compound & system & functional & remark & core-level Hf 4f7/2 binding-energy shift (relative to the substrate's own line) [eV] & initial-state part of the Hf 4f7/2 shift (relative to the substrate's own line) [eV] & final-state (screening) part of the Hf 4f7/2 shift (relative to the substrate's own line) [eV] \\
\hline
hydroxylated monoclinic HfO2(-111), with 2.3 terminal OH and 2.3 bridging OH per nm² & surface Hf atom (bonded to 6 O, and to N of the adsorbate; 1.7 Å below the adsorbate-free surface's top heavy atom; one of 2 alike) beside intact adsorbed Hf(NMe2)4, coverage 0.76 per nm² & r2SCAN ΔSCF on r2SCAN+rVV10 geometries & its lab check passed, but had no case like this; at best metastable, as a reacted form is lower; less sure for a transition metal in a compound & -0.04 & -0.01 & -0.03 \\